First-principles data

According to r²SCAN+rVV10, C49 ZrSi2(010) on cubic RbGeI3(100) has a shortest film–substrate distance of 2.38 Å and an interfacial dipole of -2.16 eV. At the r²SCAN+rVV10 level, cubic TiIr3(111) on cubic Ir(111) shows a W_sep of 6.13 J/m², a shortest film–substrate distance of 2.66 Å and a work function difference (TiIr3 minus Ir) of -0.511 eV. According to r²SCAN+rVV10, I4/mcm SrS2(112) on C2/m Al2O3(100) has a W_sep of 0.950 J/m², a shortest film–substrate distance of 2.38 Å and an interfacial dipole of -0.494 eV. At the r²SCAN+rVV10 level, hcp Os(10-11) on fcc Au(111) shows a W_sep of 3.44 J/m², a shortest film–substrate distance of 2.70 Å and a work function difference (Os minus Au) of 0.212 eV. At the DFT-r2SCAN level, HfMo on amorphous ZrO2 (remark: a learned potential made the glass) shows a work function of the metal surface exposed by separating the interface of 3.65 eV and an unrelaxed W_sep of 3.78 J/m². According to r²SCAN+rVV10 with HSE06 band edges, the antiperovskite Na3OCl(100)/tetragonal SnO2(100) heterojunction, coincidence cell 3 has a valence band lineup (Na3OCl measured from SnO2) of 1.57 eV and a conduction band lineup (Na3OCl measured from SnO2) of 2.37 eV. At the r²SCAN+rVV10 level, rock-salt PaAs(100) on c-BN(100) (remark: this method failed a lab check: work of separation) shows a W_sep of 2.87 J/m². According to r²SCAN+rVV10 with HSE06 band edges, the c-BN(110)/cubic C(111) heterojunction, coincidence cell 3 has a valence band lineup (BN measured from C) of -1.48 eV and a conduction band lineup (BN measured from C) of -0.993 eV.